Simulation summary

SrSnSe2 [Cm]
functional: r2SCAN+rVV10 and r2SCAN
average ion-clamped dielectric constant: 12.03

ErBiSe3 [#11]
functional: r²SCAN
average ion-clamped dielectric constant: 8.90
mean static relative permittivity ε_s: 27.8
average polar phonon energy: 20 meV
average phonon energy ⟨ħω⟩: 14 meV

FeSi-type RuSi [P213]
functional: r²SCAN
average ion-clamped dielectric constant: 34.54

Sr2ZnTeS5 [Cmc21]
functional: r²SCAN
average ion-clamped dielectric constant: 7.97

MgIn2SnAs4 [I-42m]
functional: r2SCAN+rVV10 and r2SCAN
average ion-clamped dielectric constant: 10.97

La4YN5 [#79]
functional: r²SCAN
average ion-clamped dielectric constant: 9.23

Ge3(PO4)F3 [#146]
functional: r²SCAN
average ion-clamped dielectric constant: 3.02

Ag2SnTeS2 [#36]
functional: r2SCAN+rVV10 and r2SCAN
average ion-clamped dielectric constant: 9.03

α-Ga4GeO8 [#12]
functional: r²SCAN
average ion-clamped dielectric constant: 3.60
mean static relative permittivity ε_s: 9.9
average polar phonon energy: 76 meV
average phonon energy ⟨ħω⟩: 51 meV

BaNdZn3GaO7 [#186]
functional: r²SCAN
average ion-clamped dielectric constant: 3.81

AsP3 [Cm]
functional: r2SCAN+rVV10 and r2SCAN
average ion-clamped dielectric constant: 9.29

RbSc(SO4)2 [#164]
functional: r²SCAN
average ion-clamped dielectric constant: 2.49

Zr2Pd2InBi [#122]
functional: r²SCAN
average ion-clamped dielectric constant: 20.88

Ga4AlSb5 [R3m]
functional: r2SCAN+rVV10 and r2SCAN
average ion-clamped dielectric constant: 14.01

CdGeAsP [#9]
functional: r²SCAN
average ion-clamped dielectric constant: 12.42